Calculated properties

PBEsol+DMFT predicts that cubic TiRuAl2 in F-43m, #216 (+0.75% isotropic strain within the (111) plane) has a largest paramagnetic-state d-shell local moment at long times of 0.051 μB and an instantaneous d-shell moment (maximum over sites) of 1.614 μB.
MACE-MPA-0 (machine-learned potential) predicts that rhombohedral Ge4STe3 in R3m, #160 has an isotropic shear modulus μ (Hill approximation) of 15.57 GPa, an E_Hill of 40.29 GPa, a C11 of 66.68 GPa, a C12 of 20.55 GPa, a C13 of 25.75 GPa and a C33 of 32.78 GPa.
HSE12s gives orthorhombic HfZr6In in Amm2, #38 (uniaxial ε_[001] = +1.6%, ε_⊥ = 0) a calculated band gap E_g of 0.0 eV.
rMS-RPBEl gives rhombohedral Cu2Te3 in R-3m, #166 an electronic density of states near the Fermi level (within about 0.2 eV) of 0.547 states/eV per atom.
WC gives In4SiO8 in C2/m (at 4 GPa) (remark: doubtful) a directionally averaged hole effective mass (harmonic mean) of 3.422 mₑ.
SevenNet-0 (machine-learned potential) predicts that rhombohedral Zn2Mg3S4Se in R3m, #160 has a lowest optical-branch frequency at the BZ center (negative for an imaginary mode) of 46.04 cm-1.
MACE-MPA-0+D3(BJ) (machine-learned potential) predicts that tetragonal Mg3Sn2ZnO6 in P4mm, #99 (at a pressure of 1.5 GPa) has a volume of 15 Å³ per atom.
SOGGA gives cubic VCu3 in Pm-3m, #221 (remark: doubtful) an isotropic shear modulus μ (Hill approximation) of 53.90 GPa, an E_Hill of 145.2 GPa, a Poisson's ratio (Hill) of 0.346, a longitudinal sound speed in the polycrystalline material of 5.287 km s⁻¹, a v_t (polycrystal) of 2.563 km s⁻¹ and a Debye temperature from elastic constants of 372.3 K.